compound & system & functional & remark & energy cost of releasing the etch product from the surface into the gas phase [eV] \\
\hline
a-HfO₂ with 6.7 F/nm² & reaction Hf(HCOO)3* + F* → Hf vacancy + HfF(HCOO)3(g) at a top Hf atom (originally bonded to 5 F and 1 O), A = 1.19 nm² per surface cell & RPBE//r2SCAN+rVV10 & not checked against measurements; a state may be metastable; one patch of a glass that a learned potential made; the surface is metastable, as it has a lower form & 1.93 \\
non-crystalline AlF₃ & reaction Al(C2H5)* + 2 F* → Al vacancy + AlF2(C2H5)(g) at a top Al atom (originally bonded to 5 F), A = 1.39 nm² per surface cell & ωB97M-V//r2SCAN+rVV10 & not checked against measurements; one site of one small amorphous model & 4.08 \\